Within r²SCAN+rVV10, a 2-atom Mn cluster on hydroxylated monoclinic HfO2(-111), with 2.3 terminal OH and 2.3 bridging OH per nm² (unreacted with the surface) (remark: this method missed its lab check; may include a change of the surface itself; its magnetic state differs between methods) is found to have a relative energy of the upright or heaped isomer with respect to the flat-lying isomer of 2.10 eV.

Within rev-vdW-DF2, a supported Mn3 cluster on the bare (10-10) facet of ZnO in the wurtzite (B4) structure (unreacted with the surface) (remark: the same calculation in r2SCAN+rVV10 missed its lab check; rests on an intact structure that is metastable against reacting with the surface) is found to have a relative energy of the upright or heaped isomer with respect to the flat-lying isomer of 0.10 eV.

Ag_6/RuAl(110) (clean surface) (unreacted with the surface) was studied in r²SCAN+rVV10 (remark: this method missed its lab check; a larger cell may hold a lower, longer shape; the slab's magnetism may be an artefact), where its relative energy of the upright or heaped isomer with respect to the flat-lying isomer equals 0.55 eV.

a cluster of 2 Zn atoms on a MoTe2 monolayer (unreacted with the surface) was studied in PBEsol (remark: the same calculation in r2SCAN+rVV10 missed its lab check), where its relative energy of the upright or heaped isomer with respect to the flat-lying isomer equals 0.24 eV.

the Mg_5 cluster on α-cristobalite SiO2(101) (2.4 OSiMe3/nm², 2.4 OH/nm²) (unreacted with the surface) was studied in r²SCAN+rVV10 (remark: this method missed its lab check; may include a change of the surface itself; an atom lies within the surface; rests on an intact structure that is metastable against reacting with the surface; the flat form isn't level), where its relative energy of the upright or heaped isomer with respect to the flat-lying isomer equals -0.92 eV.

5-atom Fe cluster on the clean buckled-dimer Si(100)-p(2×2) surface (unreacted with the surface) was studied in PBEsol (remark: the same calculation in r2SCAN+rVV10 missed its lab check; an atom lies within the surface; rests on an intact structure that is metastable against reacting with the surface; the flat form isn't level), where its relative energy of the upright or heaped isomer with respect to the flat-lying isomer equals 0.96 eV.